Calculations on K3Sc3Se2STe3 (Cm) with r2SCAN+D3(BJ)-ATM (remark: doubtful: it includes the strain energy of another functional's geometry) yield an E$_{form}$ of -1.72 eV atom⁻¹.
Calculations on La4Pt2CuAg5 (Fmm2) with WC (remark: doubtful: it includes the strain energy of another functional's geometry) yield an E$_{form}$ of -0.42 eV atom⁻¹.
With DFT-r2SCAN, we obtain for PbSn$_{3}$O$_{6}$ (R3, #146) an E$_{form}$ of -1.35 eV atom⁻¹.
With optB88-vdW, we obtain for ScTa2Ru3 (P4/mmm) (remark: doubtful: it includes the strain energy of another functional's geometry) an E$_{form}$ of -0.55 eV atom⁻¹.
Calculations on Y$_{2}$SiTe (I4$_{1}$/amd, #141) with LAK (remark: doubtful: it includes the strain energy of another functional's geometry) yield an E$_{form}$ of -1.11 eV atom⁻¹.
Calculations on Sn$_{2}$Zr$_{6}$O (P$\bar{3}$m1, #164) with DFT-PBEsol yield an E$_{form}$ of -0.99 eV atom⁻¹.
Calculations on AlTa (Cmmm, #65) with RPA@r2SCAN yield an E$_{form}$ of -0.25 eV atom⁻¹. In the lab, AlTa (phase not stated) shows a formation enthalpy of -0.416 eV/atom (298 K).
With PET-OMat-S (machine-learned potential), we obtain for CoRuTiP$_{2}$ (I$\bar{4}$m2, #119) an E$_{form}$ of -0.68 eV atom⁻¹.